| Compound | Space group | Method | Result |
|---|---|---|---|
| Al$_2$Ga$_2$Mg$_7$ | C2/m, No. 12 | r²SCAN | size of the Al NMR quadrupolar coupling C$_Q$ 4.40 MHz; highest NQR transition frequency for Al 1.29 MHz |
| Hf5AgSn3 | P63/mcm | r²SCAN | E$_f$ -0.36 eV per atom |
| GaIrSr$_3$ | Pmmn, No. 59 | r²SCAN | absorptive part of the interband relative permittivity at 3 eV 8.9; absorptive part of the interband relative permittivity at 5 eV 2.8 |
| Zn$_4$CuPt$_2$Ba | R-3m, No. 166 | r²SCAN | free-carrier plasma energy without interband screening 4.35 eV; smallest principal Drude plasma energy ħω_p 3.00 eV; energy of the lowest-lying plasmon 10.89 eV; Q$_{LSP}$ (−ε′/ε″) at 633 nm 0.88; solar absorptance α$_s$ (opaque) 31 %; T$_{vis}$ of a 10 nm film 34 % |